OH-terminated m-HfO2(-111) (terminal OH: 2.3 nm⁻², bridging OH: 2.3 nm⁻²), Hf atom (bonded to 10 C and 2 Cl, and to O of the surface) of intact adsorbed HfCp2Cl2, 0.76 nm⁻² coverage | PBEsol ΔSCF on r2SCAN+rVV10 geometries (remark: its lab check passed, but had no case like this; less sure for a transition metal in a compound) | core-level Hf 4f7/2 binding-energy shift (relative to the substrate's own line) 0.34 eV